Formula	Space group	Case	Theory	Volume [Å^3/atom]
orthorhombic LaYCo	Immm	pressurized to 6 GPa	GGA-PBEsol	22.2
trigonal Ge₆SiC	P3m1	-	HISS+SOC	19.3
FeNi4Ge3	P4/mmm	-	GGA-PBEsol	12.1
cubic Ni₇Au	Fm3̄m	-	OFR2	11.3